First-principles data

the Hf-Cu-Ir compound Hf$_{2}$CuIr (space group Fm-3m) was studied in r2SCAN+rVV10, where its density of states within about 0.2 eV of the Fermi level equals 0.608 states/eV per atom.

Hf1 Se2 Te2 Ti1 (space group P3m1) (+2% equibiaxial strain in (0001)) was studied in DFT (LDA), where its density of states within about 0.2 eV of the Fermi level equals 0.379 states/eV per atom, its energy relative to the unstrained cell equals 6.376 meV/atom and its mean in-plane stress, positive in tension equals 2.060 GPa.

Within PBEsol+SOC, BaLaAu2Sn2 (space group P-3m1) is found to have a density of states within about 0.2 eV of the Fermi level of 0.435 states/eV per atom.

Within DFT-HSE06, Ga3 In1 N1 Sb3 (space group Cm) is found to have a density of states within about 0.2 eV of the Fermi level of 0.315 states/eV per atom.